Compound & Space group & System & Functional & Remark & Result \\
\hline
gas-phase reaction GeF4(py) → GeF4 + pyridine & - & py: pyridine & a collision-limit estimate on CCSD(T)//PBE0-D3(BJ) & not checked against measurements & log10 of an upper bound on the high-pressure rate constant in s⁻¹ (200 °C) 9.4; log10 of an upper bound on the high-pressure rate constant in s⁻¹ (300 °C) 10.8; log10 of an upper bound on the high-pressure rate constant in s⁻¹ (400 °C) 11.8 \\
am-InGaZnO$_{4}$ & - & O atom (bonded to 2 In and 2 Zn; to 2 In and 1 Zn without the defect; 3.00 Å from the defect) at interstitial H (charge -1; as H on metal; nearest metals In at 1.9 Å, Zn at 2.1 Å, Ga at 2.1 Å, Zn at 2.3 Å and In at 3.1 Å) & r²SCAN & such values missed their lab check; a learned potential made the glass; usually not the lowest form at this charge & quadrupole coupling C_Q of ¹⁷O 2.66 MHz; field-gradient asymmetry η 0.70 \\
the reaction Ir(Cp)* → Ir* + (Cp)* on Al/Ir-terminated IrAl(110) & - & - & harmonic transition-state theory on optB88-vdW//rev-vdW-DF2 & the same calculation in rev-vdW-DF2 missed its lab check on barriers; DFT didn't follow the whole path & log10 of the forward rate constant in s⁻¹ (200 °C) -3.2; log10 of the forward rate constant in s⁻¹ (300 °C) -0.5; log10 of the forward rate constant in s⁻¹ (400 °C) 1.3; log10 of the backward rate constant in s⁻¹ (300 °C, per site at unit coverages) 9.3 \\
amorphous oxide of In and Ga in the atomic ratio 3:1 & - & In atom (bonded to 5 O; to 6 O without the defect; 2.31 Å from the defect) at an O vacancy holding one H (charge +1; as H on metal; the missing O was bonded to 4 In; nearest metals In at 2.1 Å, In at 2.2 Å, In at 2.3 Å, In at 3.0 Å and Ga at 3.3 Å) & HSE06 on r²SCAN geometries & such values missed their lab check, which had only other elements; a learned potential made the glass; the sign means little, as η is near 1 & quadrupole coupling C_Q of ¹¹⁵In 136 MHz \\
gas-phase dissociation SbCl2(SMe)⁺ → SbCl2 + SMe⁺ & - & - & ωB97M-V//ωB97X-D3(BJ) & not checked against measurements & dissociation energy at 0 K 2.69 eV \\
bixbyite indium(III) oxide & Ia-3 & pair made of a F dopant on an O site and an In-site vacancy (F$_\text{O}$–V$_\text{In}$), charge -1, spin 1/2, on the In site with 6 O at a mean 2.19 Å, about C1 symmetry, nucleus: In with 6 O at 2.11 to 2.27 Å, 2.27 Å from the atom with the most spin & PBEsol on HSE06 geometries & this charge is never the stable one; the isotropic part lacks core polarization & isotropic ¹¹⁵In hyperfine coupling a -76.2 MHz; axial ¹¹⁵In hyperfine coupling b (A∥ = a + 2b) -2.17 MHz \\
reaction MoO* → Mo* + O* on Mo(110) precovered with 10.7 O per nm² & - & 1.12 nm² cell & harmonic transition-state theory on r²SCAN+rVV10//rev-vdW-DF2 & the same calculation in rev-vdW-DF2 missed its lab check on clean surfaces' barriers; the layer rearranges into a higher form than its reference, and a lower one may exist; an adsorbed state may be short-lived; the layer has a lower arrangement that the search missed; the saddle has no imaginary mode on a rigid slab; may be too fast, as any rise to the separated fragments isn't counted & log10 of the forward rate constant in s⁻¹ (200 °C) 2.3; log10 of the forward rate constant in s⁻¹ (300 °C) 4.2; log10 of the forward rate constant in s⁻¹ (400 °C) 5.5 \\
wurtzite GaN alloyed with Lu at 25% of the cation sites & - & stress-free, one quasi-random Ga36Lu12N48 cell, single domain & GGA-PBEsol & the same calculation in r2SCAN+rVV10 missed its lab check & piezoelectric constant d33 9.9 pm/V; piezoelectric constant d31 -4.2 pm/V; piezoelectric constant d15 -3.9 pm/V; piezoelectric constant d33,f of a clamped film (along c) 6.04 pm/V \\
gas-phase reaction WO2I → WO2 + I & - & - & ωB97M(2)//PBE0-D3(BJ) & not checked against measurements & reaction enthalpy at 298 K 334.2 kJ/mol \\
platinum incorporated at one Si lattice site 4.6 Å beneath the NiSi$_{2}$(111) surface (Si-terminated) & - & - & rev-vdW-DF2 & this method missed its lab check on pure metals & substitution energy (Pt taken from solid Pt, Si returned to solid Si) -0.64 eV \\
isolated Sn⁰–Hf⁰ atom pair & - & lowest electronic state found, relative to the separate atoms & scalar-relativistic r²SCAN & not checked against measurements & interaction energy (0.4 Å apart) 7992.1 eV; interaction energy (0.45 Å apart) 5498.9 eV; interaction energy (0.5 Å apart) 3891.3 eV; interaction energy (0.6 Å apart) 2104.9 eV; interaction energy (0.7 Å apart) 1203.5 eV; interaction energy (0.8 Å apart) 706.4 eV \\
SnCl$_{4}$ on the 0.25 ML hcp-O (2×2) precovered Ru(0001) surface & - & coverage 0.99 per nm², reacted: split into SnCl3 (on O and Ru) and Cl (on Ru), 1 Sn-Cl bond opened & rev-vdW-DF2 & not checked against measurements & reactive adsorption energy from the gas (negative if exothermic) -3.78 eV \\